bare Ir(111) slab, C atom (in C14H17Ru; bonded to H, 2 C and Ru, and to Ir of the surface) of the adsorbed product of the step Ru(EtCp)2 → C14H17Ru* + H* (Ru(EtCp)2 dissociates at a C-H bond of an ethyl's CH3), coverage 0.98 per nm² / r²SCAN ΔSCF on r²SCAN+rVV10 geometries (remark: not checked against measurements; the product may have lower forms) / EB(C 1s) + Φ(adsorbate-free surface) − EB(C 1s of C bonded to H, 2 C and Ru in gaseous Ru(EtCp)2, heavy neighbors at 1.43, 1.43 and 2.18 Å): 0.30 eV / initial-state part of the C 1s shift (relative to C bonded to H, 2 C and Ru in gaseous Ru(EtCp)2, 1.43, 1.43 and 2.18 Å from its heavy neighbours, after adding the adsorbate-free surface's work function): 2.36 eV / final-state (screening) part of the C 1s shift (relative to C bonded to H, 2 C and Ru in gaseous Ru(EtCp)2, 1.43, 1.43 and 2.18 Å from its heavy neighbours, after adding the adsorbate-free surface's work function): -2.06 eV
amorphous In-Ga-Zn oxide (In:Ga:Zn = 2:2:1), O atom (bonded to 1 In and 2 Ga at 1.82 to 2.25 Å), defect-free, quenched sample 4 / r2SCAN (remark: such values missed their lab check; a learned potential made the glass) / ¹⁷O QCC (C_Q): 6.08 MHz / quadrupolar asymmetry parameter ηQ: 0.42
Ru(0001) (clean surface), reaction Ru(tmm)(CO)3 → Ru(tmm)(CO)2* + CO* (Ru(tmm)(CO)3 = tricarbonyl(trimethylenemethane)ruthenium) at a full inhibitor layer of butanal (bound by butanal → C4H7O* + ½ H2; 3.8 per nm²), 1.57 nm² cell / rev-vdW-DF2//r²SCAN+rVV10 (remark: not checked against measurements; the inhibitors move aside, over an unknown barrier; the top may be a constrained point on the way into the layer) / apparent activation energy relative to the separated reactants: 1.59 eV / shift of the transition-state energy by the inhibitor, inhibited less uninhibited surface, each at its best site: 4.92 eV
the reaction Me-amd* → CH3NC(CH3)NCH2* + H* on Co/Si-terminated CoSi(100), Me-amd: N,N'-dimethylacetamidinate / harmonic transition-state theory on r²SCAN+rVV10//rev-vdW-DF2 (remark: the same calculation in rev-vdW-DF2 missed its lab check on barriers; the slab's lower magnetic state isn't used) / log10 kf(200 °C) in s⁻¹: 6.6 / log10 kf(300 °C) in s⁻¹: 7.6 / log10 kf(400 °C) in s⁻¹: 8.4 / log10 of the reverse reaction rate per site in s⁻¹ at unit coverages and 300 °C: 10.5
SiH2OH adsorbed on Si-terminated hexagonal MoSi2(10-11) / r²SCAN+rVV10//rev-vdW-DF2 (remark: the same calculation in rev-vdW-DF2 missed its lab check; the surface itself rearranges; some starts fell apart, so it may be short-lived) / E_form (ref. H₂O(g), SiH₄(g), H₂(g)): -2.07 eV
(2̄11) twin boundary in monoclinic ZrO₂ / HSE06 (remark: not checked against measurements; a lower structure may exist) / interfacial work of separation: 1.28 J m-2
reaction Ti(N(CH3)2)3(Cp)* → Ti(CH3NCH2)(N(CH3)2)2(Cp)* + H* on Al-terminated Al3Ti(110) / harmonic transition-state theory on RPBE//rev-vdW-DF2 (remark: the reactant is unbound in this method, so this means little) / log10 kf(200 °C) in s⁻¹: -3.9 / log10 kf(300 °C) in s⁻¹: -1.1 / log10 kf(400 °C) in s⁻¹: 0.8
amorphous Ga2O3, O atom (bonded to 3 Ga; to 4 Ga without the defect; 2.79 Å from the defect) at interstitial H (charge +1; as a hydroxyl; nearest metals Ga at 2.5 Å, Ga at 2.7 Å, Ga at 2.8 Å, Ga at 2.8 Å and Ga at 2.8 Å) / HSE06 on r²SCAN geometries (remark: such values missed their lab check; a learned potential made the glass; the sign means little, as η is near 1) / ¹⁷O QCC (C_Q): 4.14 MHz